First-principles data

Formula & Space group & Case & Functional & Remark & Result & observed \\
\hline
InLiSeTe & I2$_1$2$_1$2$_1$ & (001) biaxial strain, ε = -0.75% & AM05 & - & calculated minimum direct energy gap 1.482 eV & - \\
AlGaInP$_3$ & P3m1 & - & GFN1-xTB (tight binding) & - & mean atomic volume 23 Å3/atom & - \\
Tl$_3$La & Pm$\bar{3}$m & lattice parameters set to LaIn$_3$ values & PET-OMat-S (machine-learned potential) & - & bulk modulus B 59 GPa & - \\
InAg$_2$ & Pmm2 & - & PET-OMAD-S (machine-learned potential) & - & mean atomic volume 19 Å3/atom & - \\
YPtBi & F-43m & +2% uniaxial strain along [111] & optB88-vdW & without LO-TO splitting & highest-frequency Γ mode without LO–TO splitting 153 cm-1 & - \\
Sb2V4O11 & C2/m & - & DFT-r2SCAN & - & largest local magnetic moment (spin contribution) 1.160 Bohr magnetons & - \\
ordered Zr$_{0.5}$Ti$_{0.5}$O$_2$ & I$\bar{4}$m2 & (001) biaxial strain, ε = +1% & PBEsol+D3(BJ)-ATM & - & m$_e$* 0.70 m₀ & - \\
ScIn$_5$N$_6$ & Cm & - & DFT-PBE & - & calculated minimum direct energy gap 0.422 eV & - \\
Pb$_2$K$_2$Se$_5$ & C2/c & - & DFT-PBE & doubtful: it includes the strain energy of another functional's geometry & heat of formation -0.6 eV/atom & - \\
HfTiAs₂Br₂ & - & two-dimensional crystal, +1% biaxial strain in its plane & PBE+U & doubtful & E$_{vac}$ − E$_{VBM}$ 5.1 eV & - \\
AlMoN & P4/nmm & lattice parameters set to NbAlN values & DFT-PBE & - & average nearest-neighbor distance 2.329 Å; average distance from the Mo site to its 5 nearest neighbors 2.182 Å & - \\
SbI$_3$ & P$\bar{3}$1m & - & PBE+D3(BJ) & without LO-TO splitting & highest-frequency Γ mode without LO–TO splitting 165 cm-1 & SbI3 (R-3): highest zone-centre phonon = 177 cm⁻¹ (powder, Au mode, dispersed in Nujol, infrared absorption) \\